Calculated properties

crystal  symmetry  case  functional  remark  result
baddeleyite (ZrO2)  -  Ge_Zr-Ge_Zr pair, most stable geometry for each charge state  r2SCAN  the supercell may bias an open shell's anisotropy; not checked against measurements  minimum eigenvalue of the elastic dipole tensor P(q = +1), electron chemical potential at the VBM (positive for a defect that expands the host) -27.3 eV; second-largest principal value of the elastic dipole tensor P_ij at q = +1 with the Fermi level at the valence band edge (positive sign for expansion) -12.9 eV; maximum eigenvalue of the elastic dipole tensor P_ij for q = +1 and E_F = E_VBM (positive = expansive) 4.1 eV
amorphous In-Ga-Zn oxide (In:Ga:Zn = 5:1:6)  -  O vacancy with one H 3.5 Å away (charge 0; as H on metal; the missing O was bonded to 3 In; the metals nearest to the vacant site are In at 2.0 Å, In at 2.3 Å, In at 2.5 Å, In at 2.8 Å and Zn at 3.4 Å)  LAK on r2SCAN geometries  not checked against measurements; a learned potential made the glass; it may ionize in a larger cell; this form is never the stable one in HSE06  second-moment width √M_2 of the full In, Ga and H ESR hyperfine envelope 293.6 mT; second-moment width √M_2 of the full In, Ga and H ESR hyperfine envelope omitting the nucleus with the largest share of M_2 14.0 mT; fractional spin participation ratio in a supercell of approximately 160 atoms 0.053
thermal ALD of TaN on N-terminated ε-TaN(10-11) from Ta(N(CH3)2)5, then NH3  -  doses: 10 Pa for 2 s then 100 Pa for 10 s, with 5 s purges  a mean-field microkinetic model on rev-vdW-DF2 (worse than guessing on published processes)  this model missed its lab check; the model lacks some of a nitride's states, so a lack of growth may be false; the model has no sink for the precursor's carbon, so any that stays limits growth; no growth of TaN; that may be false, as this functional puts deposition too far uphill; the amount may depend on the film's assumed reach  net N deposition per ALD cycle at 400 °C 0.0097 atoms/nm²; net Ta deposition per ALD cycle at 400 °C 0.0086 atoms/nm²
hydroxylated wurtzite ZnO(0001), with 5.6 bridging OH per nm²  -  recoil ejection of Zn from the surface, one trajectory with 12.24 eV imparted along the outward normal to Zn lying 2.37 Å below the uppermost atom and held to the surface by 4 Zn-O bonds, 1.08 nm² surface cell at 0 K  r2SCAN molecular dynamics  -  potential energy change at 8.8 fs 0.92 eV; potential energy change at 17.8 fs 2.68 eV; potential energy change at 28.23 fs 4.20 eV; potential energy change at 41.73 fs 6.36 eV; potential energy change at 56.73 fs 7.43 eV; potential energy change at 73.23 fs 8.08 eV
fluorinated monoclinic HfO2(-111), with 18.3 F per nm²  -  reaction Hf* + 4 F* + 2 Hdmae(g) → Hf vacancy + HfF2(dmae)2(g) + 2 HF(g) (dmae = 2-dimethylaminoethoxide) at a top Hf atom (originally bonded to 6 F; already out on the surface, 6.3 Å from its lattice site), in a rebuilt form of the surface, 1.31 nm² cell  rev-vdW-DF2//r2SCAN+rVV10  r2SCAN+rVV10 missed its lab check on which materials etch; the last uptake includes an O atom's return to its site; the surface has many rebuilt forms, and lower ones may exist; the surface is metastable, as it has a lower form  overall reaction energy per atom removed 1.81 eV
SiH3SiH2SiH2 adsorbed on Si-terminated TaSi2(10-12) precovered with 3.9 N(CH3)2 per nm²  -  1.53 nm² cell  optB88-vdW//rev-vdW-DF2  the same calculation in rev-vdW-DF2 missed its lab check on clean surfaces; the surface itself rearranges; the layer rearranges into a higher form than its reference, and a lower one may exist; an adsorbed state may be short-lived  formation energy referenced to gas-phase SiH4 and H2 -0.04 eV; change in adsorption energy relative to the clean surface (positive = weaker binding) 1.30 eV
tetragonal Pt2Si  I4/mmm  tensile axis ∥ [100], all other σ_ij = 0  r2SCAN  -  volume strain ε_V in tension at ε = 1% 0.2 %; volume strain ε_V in tension at ε = 2.5% 0.5 %; volume strain ε_V in tension at ε = 5% 1.2 %; volume strain ε_V in tension at ε = 7.5% 2.0 %; volume strain ε_V in tension at ε = 8.8% 2.4 %; volume strain ε_V in tension at ε = 9.4% 2.6 %
bare MgO(100)  -  surface O atom (bonded to 4 Mg, and to N of the adsorbate; 0.6 Å above the adsorbate-free surface's top heavy atom) beside reacted NF3 (split into FN (on Mg and O) and 2 × F (on Mg)), coverage 0.71 per nm²  r2SCAN on r2SCAN+rVV10 geometries  other products may be lower  Bader charge on O in the ground state -0.84 e
monoclinic ZnGaInO4  P2/m  W_In, Ga and Zn ordered in rows, charge +1, spin 1, on the In site with 6 O at a mean 2.19 Å, about C2h symmetry, nucleus: O with 1 Ga at 1.96 Å and 3 In at 2.19 to 2.23 Å, 3.94 Å from the atom with the most spin, mean of 4 alike  HSE06  sensitive to the k-mesh  ¹⁷O Fermi contact term -2.64 MHz; uniaxial hyperfine constant b of the oxygen-17 nucleus (A∥ = a + 2b) -0.49 MHz; oxygen-17 quadrupole coupling constant (QCC) -1.39 MHz; EFG asymmetry parameter η 0.82; Voronoi spin population of the atom 0.004 electrons; spin-up minus spin-down s occupation in the atom's PAW sphere 0.001 electrons
hexagonal AlTi2N  P63/mmc  Rh_Ti  RPBE on r2SCAN geometries  not checked against measurements  heat of solution of rhodium (references: bulk Rh and bulk Ti) 1.85 eV
amorphous indium gallium oxide with an atomic In:Ga ratio of 3:1  -  12 O atoms (those within 4 Å of the defect) at an O vacancy holding one H (charge +1; as H on metal; the missing O was bonded to 2 In and 2 Ga; nearest metals Ga at 1.9 Å, In at 2.3 Å, Ga at 2.4 Å, In at 2.5 Å and Ga at 3.4 Å)  r2SCAN  not checked against measurements; a learned potential made the glass; the structure isn't a minimum in HSE06; includes a lasting rearrangement of the glass; without the cell's charged background, about 0.2 eV higher per unit of positive charge  mean O 1s ΔBE (initial state, same atoms, defective minus defect-free) 0.24 eV
the gas-phase protolysis GeCl4 + HBr → GeBrCl3 + HCl  -  -  ωB97X-D3(BJ)  -  entropy change from separated reactants to the transition state on the singlet potential energy surface at 298 K and 1 bar -131.5 J/(mol K); ZPVE term in the enthalpy barrier for the singlet channel with respect to infinitely separated reactants -1.7 kJ mol⁻¹